Ca2Ir4ZnGa3 [P-4m2] by PBEsol => density of states within about 0.4 eV of the Fermi energy 0.394 states/eV per atom
Ba$_{4}$SrInGa$_{5}$ [P-6m2, no. 187], Al$_{\mathrm{Ga}}$ center (3-fold site), 1 in 20 by r2SCAN => density of states within about 0.4 eV of the Fermi energy 0.557 states/eV per atom
HfCrPt6 [P4/mmm], neutral Cr-on-Pt antisite (next to 4 Hf and 8 Pt), 32-atom cell by HSE06 => density of states within about 0.4 eV of the Fermi energy 0.468 states/eV per atom, spin polarization near E$_{F}$ 27.88 %, total magnetic moment per cell 17.45 Bohr magnetons, highest spin moment of any atom 3.636 Bohr magnetons
Ru2Al3 [I4/mmm], Ag substituting for Al (next to 6 Al and 8 Ru), 1 in 15 by HSE06 => density of states within about 0.4 eV of the Fermi energy 0.218 states/eV per atom
Zr$_{5}$S$_{8}$ [R-3m, no. 166], Te$_{\mathrm{S}}$ center (4-fold site), 1 in 32 by HSE06 (remark: doubtful: the cells may differ in a second way, such as a distortion that only some of them made, so their differences needn't come from the stated change) => density of states within about 0.4 eV of the Fermi energy 0.276 states/eV per atom
Ag$_{2}$CuAl [C2/m, no. 12] by BLYP => density of states within about 0.4 eV of the Fermi energy 0.302 states/eV per atom
Ni2In2Bi [P3m1] by r2SCAN => density of states within about 0.4 eV of the Fermi energy 0.487 states/eV per atom
TaPd$_{6}$Te [P4/mmm, no. 123], Fe$_{\mathrm{Pd}}$ center (next to 8 Pd and 4 Ta), 1 in 24 by PBEsol => density of states within about 0.4 eV of the Fermi energy 0.582 states/eV per atom, spin polarization near E$_{F}$ -13.75 %, total magnetic moment per cell 2.277 Bohr magnetons, highest spin moment of any atom 2.325 Bohr magnetons
Si$_{3}$C [P-3m1, no. 164], neutral Vac$_{\mathrm{C}}$ center, 32-atom cell by PBEsol => density of states within about 0.4 eV of the Fermi energy 0.194 states/eV per atom
YCuAl [P-62m, no. 189], neutral Vac$_{\mathrm{Al}}$ center, 27-atom cell by r²SCAN+rVV10 => density of states within about 0.4 eV of the Fermi energy 0.529 states/eV per atom
Th$_{2}$Pd$_{2}$In [P4/mbm, no. 127], Ga$_{\mathrm{In}}$ center, 1 in 6 by PBEsol => density of states within about 0.4 eV of the Fermi energy 0.705 states/eV per atom
Pd5AuCu2 [I4/mmm] by r²SCAN+SOC => density of states within about 0.4 eV of the Fermi energy 0.840 states/eV per atom
Y$_{3}$Pt$_{2}$Ni [P2$_{1}$/m, no. 11] by optB88-vdW => density of states within about 0.4 eV of the Fermi energy 0.657 states/eV per atom
TaWSe2Te2 [P3m1], neutral Te vacancy (site 3 of 4), 36-atom cell by r²SCAN-L => density of states within about 0.4 eV of the Fermi energy 0.417 states/eV per atom
delafossite PdCoO$_{2}$ [R-3m, no. 166], Sc$_{\mathrm{Co}}$ center, 1 in 7 by LDA => density of states within about 0.4 eV of the Fermi energy 0.415 states/eV per atom
Zr$_{3}$O [P6$_{3}$22, no. 182], Sc$_{\mathrm{Zr}}$ center, 1 in 18 by PBEsol => density of states within about 0.4 eV of the Fermi energy 0.713 states/eV per atom